{"formula": "AlInSb₂", "sg": "P-4m2, tetragonal", "case": "neutral antimony antisite on the aluminum site (Sb(Al)), 32-atom supercell, referenced to the pure elements", "xc": "DFT-LDA", "remark": "doubtful: it includes the strain energy of another functional's geometry", "formation energy [eV]": 1.6}